Simulation summary

| Crystal | Symmetry | System | Functional | Remark | Result |
|---|---|---|---|---|---|
| bixbyite In2O3 | Ia-3 | vacancy of In next to a vacancy of O, on the In site with 6 O neighbours at a mean 2.19 Å, net spin 2 μB at charge +3 and 1 μB at charge +2 | HSE06 | the same atoms are lower as another defect; such values missed their lab check | Franck–Condon shift dFC in charge state +3, from the geometry of charge state +2 0.89 eV; Huang–Rhys factor S for relaxation in charge state +3 from the geometry of charge state +2 28; effective vibrational quantum ħΩ at charge +3 along the generalized coordinate Q between charge states +3 and +2 27 meV; Franck–Condon shift dFC in charge state +2, from the geometry of charge state +3 1.09 eV; Huang–Rhys factor S for relaxation in charge state +2 from the geometry of charge state +3 31; effective vibrational quantum ħΩ at charge +2 along the generalized coordinate Q between charge states +3 and +2 31 meV |
| 4H-SiC | - | As_Si–Va_Si center, hk configuration on the Si sublattice, M = 2 μB (q = +1) and 3 μB (q = 0), metastable geometry in the +1 charge state | HSE06 | the same atoms are lower as another defect; may be a broken-symmetry spin state; the spin is unsure; such values missed their lab check | Franck–Condon shift dFC in charge state +1, from the geometry of charge state 0 0.27 eV; Huang–Rhys factor S for relaxation in charge state +1 from the geometry of charge state 0 4.7; effective vibrational quantum ħΩ at charge +1 along the generalized coordinate Q between charge states +1 and 0 46 meV; Franck–Condon shift dFC in charge state 0, from the geometry of charge state +1 0.26 eV; Huang–Rhys factor S for relaxation in charge state 0 from the geometry of charge state +1 4.6; effective vibrational quantum ħΩ at charge 0 along the generalized coordinate Q between charge states +1 and 0 44 meV |
| β-Si3N4 | - | O_N–Va_N center, 3-fold Si-coordinated N site (mean distance 1.73 Å) and 3-fold Si-coordinated N site (mean distance 1.74 Å), total magnetic moment 0 μB for q = 0 and 1 μB for q = -1, metastable configuration for q = -1 | HISS | such values missed their lab check | Franck–Condon shift dFC in charge state 0, from the geometry of charge state -1 1.08 eV; Huang–Rhys factor S for relaxation in charge state 0 from the geometry of charge state -1 21; effective vibrational quantum ħΩ at charge 0 along the generalized coordinate Q between charge states 0 and -1 45 meV; Franck–Condon shift dFC in charge state -1, from the geometry of charge state 0 0.98 eV; Huang–Rhys factor S for relaxation in charge state -1 from the geometry of charge state 0 19; effective vibrational quantum ħΩ at charge -1 along the generalized coordinate Q between charge states 0 and -1 43 meV |
| α-Al2O3 | - | Hg_Al center, total magnetization (μB): 1 for q = 0, 0 for q = -1 | HSE06 | such values missed their lab check | Franck–Condon shift dFC in charge state 0, from the geometry of charge state -1 1.09 eV; Huang–Rhys factor S for relaxation in charge state 0 from the geometry of charge state -1 37; effective vibrational quantum ħΩ at charge 0 along the generalized coordinate Q between charge states 0 and -1 21 meV; Franck–Condon shift dFC in charge state -1, from the geometry of charge state 0 1.24 eV; Huang–Rhys factor S for relaxation in charge state -1 from the geometry of charge state 0 46; effective vibrational quantum ħΩ at charge -1 along the generalized coordinate Q between charge states 0 and -1 20 meV |